Computed values

Crystal, Case, Functional, Remark, Result
"OH adsorbed on GaN(10-10), with one OH on each top Ga and one H on each top N", "coverage 1.01 per nm², reacted: OH2 (with H from the surface, unbound)", ωB97M-V//r2SCAN+rVV10, not checked against measurements; other products may be lower, reactive adsorption energy from the gas (negative if exothermic) -0.90 eV
atomic H on the Si/Ti-terminated C54-TiSi2(131) surface, "a < b < c convention, 1.4 H nm⁻², ground-state site", r2SCAN+rVV10 on rescaled rev-vdW-DF2 geometries, the same calculation in rev-vdW-DF2 missed its lab check on pure metals, "adsorption energy (H taken from gaseous ½ H2, negative if exothermic) -0.29 eV"
conversion of the ring species cyclo[C(O)CHCH2CHCHCHCHCH]* to cyclo[CCHCH2CHCHCHCHCH]* with release of O* onto Rh(100), -, rev-vdW-DF2, not checked against measurements, reaction energy (each species adsorbed separately) 0.44 eV
amorphous Ga-Zn oxide (Ga:Zn = 5:1), "Ga atom (bonded to 5 O; to 4 O without the defect; 2.42 Å from the defect) at interstitial H (charge -1; as a hydroxyl; nearest metals Ga at 2.3 Å, Ga at 2.4 Å, Ga at 2.4 Å, Zn at 2.7 Å and Ga at 3.1 Å)", r2SCAN, such values missed their lab check; a learned potential made the glass; metals trap two of the electrons; includes a lasting rearrangement of the glass, quadrupole coupling C_Q of ⁷¹Ga -17.5 MHz; field-gradient asymmetry η 0.87